crystal  space group  system  theory  remark  result
In-Ga-Zn oxide (amorphous, 3:2:1 metal atomic ratio)  -  Zn atom (bonded to 4 O; 3.82 Å from the defect) at an O vacancy (charge 0; the missing O was bonded to 1 In, 1 Ga and 1 Zn; nearest metals Zn at 1.5 Å, Ga at 1.7 Å, In at 2.5 Å, In at 3.1 Å and Ga at 3.4 Å)  LAK on r²SCAN geometries  such values missed their lab check; a learned potential made the glass  C_Q (e²qQ/h) of ⁶⁷Zn -23.1 MHz
second transition state in the aqueous cleavage of the Ge-O bond of Ge(GeH3)3-OH (a cluster model of germanium) by F⁻  -  3 further explicit waters, etchant at 1 mol/L, associative path; at this point: Ge-O breaks and H transfer  B3LYP-D4/C-PCM  -  magnitude of the imaginary frequency ν‡ 616 cm⁻¹
rutile TiO2  P42/mnm  Ir on Ti's site, charge 0, spin 1/2, about C2h symmetry  r²SCAN on HSE06 geometries  -  total net spin on iridium atoms 0.60 electrons; total net spin on oxygen atoms 0.39 electrons; total net spin on titanium atoms 0.01 electrons
a Si vacancy near the interface of SiO2 on Si(001) (model 3)  -  3.4 Å into the Si from interface 1, at a site bonded to 4 Si  HSE  one site in one model  net magnetic moment (spin only) in charge state 0 0.00 Bohr magnetons; shortest Si···Si separation across the vacancy, charge state 0 2.79 Å